We ran transition-state theory on HSE06//r2SCAN+rVV10 with r2SCAN+rVV10's prefactor on a single Rh adatom on monolayer MoSe2 (remark: the same calculation in r2SCAN+rVV10 missed its lab check on barriers) and found that its hopping rate per path in the easiest direction at 25 °C is 63 s⁻¹, its hopping rate per path in the easiest direction at 100 °C is 11000 s⁻¹, its hopping rate per path in the easiest direction at 250 °C is 4e+06 s⁻¹ and its hopping rate per path in the easiest direction at 400 °C is 1e+08 s⁻¹.
When O3 on OH/H-terminated GaN(10-10), one OH per top Ga and one H per top N (coverage 1.01 per nm², intact) is calculated with ωB97M-V//r2SCAN+rVV10 (remark: not checked against measurements), the adsorption energy, defined as E(adsorbate/surface) − E(surface) − E(free adsorbate) is -0.35 eV.